Calculated properties

According to r²SCAN+U, Gd$_{2}$MnCrO$_{6}$ (P2$_{1}$/c, no. 14) has a volume of 11.4 Å³/atom.

According to r²SCAN+U, Mg$_{3}$Co$_{9}$Si$_{16}$O$_{39}$(CN)F$_{9}$ (P1, no. 1) has a bulk modulus of 35 GPa.

According to r2SCAN, CsKCoH3 (P-1) has a volume of 27.4 Å³/atom.

According to r²SCAN+rVV10, Sc$_{2}$S$_{5}$ (P-1, no. 2) has a formation energy of -1.41 eV/atom.

At the AFQMC on the volume (with the RPA's size correction and r²SCAN's curve) level, Ge$_{3}$SiO$_{8}$ (Cmmm, no. 65) shows a volume by AFQMC of 8.92 Å³ per atom and a bulk modulus by AFQMC of 257 GPa.

At the r2SCAN level, SrCuAsF7 (Pc) shows a largest atomic moment of 0.73 μB, a magnetisation of 0.00 T and a lead of parallel spins over the best other order of -12 meV per magnetic atom.

According to HSE06, Li$_{2}$CaPaF$_{8}$ (I-4, no. 82) has a calculated least direct gap of 3.36 eV.

According to r²SCAN+U, CoMnIn2O6 (Pm) has a bulk modulus of 183 GPa.

According to r2SCAN, K$_{3}$Ir$_{2}$O$_{6}$F$_{3}$ (R-3c, no. 167) has a net magnetic moment of 0.43 μB/atom.

At the r²SCAN+rVV10 level, Cs$_{3}$InBi$_{2}$ (Ibam, no. 72) shows a net magnetic moment of 0.00 μB/atom.

At the r2SCAN level, La3YO6 (C2/m) shows a volume of 15.7 Å³/atom.

Experimentally, CaF2 (CaF2 type, Fm-3m) has a density of 3.18 g/cm³. At the r²SCAN+U level, CaF$_{2}$ (P4$_{2}$/mnm, no. 136) shows a density of 2.73 g/cm³.